First-principles data

Si(100)-(2×1) with two H atoms per dimer, one at each end, surface Si atom (bonded to 3 Si, and to B of the adsorbate; level with the adsorbate-free surface's top heavy atom) beside the adsorbed product of the step Si-H* + BCl3 → Si-BCl2* + HCl, coverage 0.85 per nm²; r²SCAN+rVV10 (remark: the product may have lower forms); minimum bond distance r_min(Si–Si): 2.35 Å; longest Si–Si bond length: 2.41 Å; Si–B bond length to the adsorbate: 2.00 Å